Simulation summary

A nickel substitutional on silicon in Ir₃Ca₂Si (R3̄m, no. 166) (1 of 4 replaced) was studied in GGA-PBEsol, where its average DOS within approximately ±0.4 eV of the Fermi level equals 0.711 states/eV per atom.